First-principles data

HSE06 ΔSCF on r²SCAN+rVV10 geometries run on clean InP(110), surface P atom (bonded to 3 In, and to Si of the adsorbate; 0.4 Å below the adsorbate-free surface's top heavy atom) beside reacted SiH2I2 (split into H2ISi (on In and P) and I (on In)), surface coverage 0.68 nm⁻² (remark: its lab check passed, but had no case like this; other products may be lower) finished: BE(P 2p3/2) relative to E_vac of the surface prior to adsorption (single-line experimental calibration) = 133.98 eV, phosphorus 2p3/2 core-electron binding energy shift (ΔCEBE) from the same level in the substrate = 0.64 eV